[GGA-PBEsol] GeSi11 (space group P3m1) (remark: doubtful: the gap is so narrow that the bands may be inverted): me* = 0.28 mₑ
[GLLB-SC] CsPb2Cl5 (space group I4/mcm), 3 GPa: me* = 0.55 mₑ